{"compound": "GaSe", "system": "free-standing 2D crystal", "method": "HSE06", "computed energy band gap [eV]": 3.1}
{"compound": "Cu2TiPd", "space_group": "P4/mmm", "system": "lattice fixed to that of Cu2ZrPd", "method": "LDA", "computed energy band gap [eV]": 0.0}